Computed values

1. LaAlSeS [Pm]: r2SCAN mean nearest-neighbour distance of Se 2.563 Å, mean nearest-neighbour distance of S 2.424 Å
2. Ag₂GaBSeS₃ [P1]: r2SCAN mean nearest-neighbour distance of Se 2.105 Å
3. FrRbSe4 [C2/m]: PBEsol mean nearest-neighbour distance of Se 2.362 Å
4. ZrSe₂Cl₂ [C2/m]: r2SCAN+D3(BJ) mean nearest-neighbour distance of Se 2.325 Å
5. AgHg2BSe2S2 [Pmn21]: HSE06 mean nearest-neighbour distance of Se 2.084 Å
6. Sb3GaSe2S2Te2 [Cm]: rVV10 mean nearest-neighbour distance of Se 2.532 Å, mean nearest-neighbour distance of S 2.500 Å
7. Ga₂Se₃S₂ [Cm]: r2SCAN+D3(BJ) mean nearest-neighbour distance of Se 2.366 Å, mean nearest-neighbour distance of S 2.449 Å
8. Sb₂Se₃S [Cm]: r2SCAN+D3(BJ) mean nearest-neighbour distance of Se 2.442 Å, mean nearest-neighbour distance of S 2.447 Å
9. Ba₆ZrSe₅S₃ [Fmm2]: r2SCAN mean nearest-neighbour distance of Se 2.960 Å
10. Ga₂Se₅ [C2/m]: r2SCAN+D3(BJ) mean nearest-neighbour distance of Se 2.450 Å
11. La₂Ga₂Te₃Se [Pm]: HSE06 mean nearest-neighbour distance of Se 2.542 Å, mean nearest-neighbour distance of Te 2.817 Å
12. Cs₂SrZn₂SeS₃ [Cm]: r2SCAN mean nearest-neighbour distance of Se 2.531 Å, mean nearest-neighbour distance of S 2.323 Å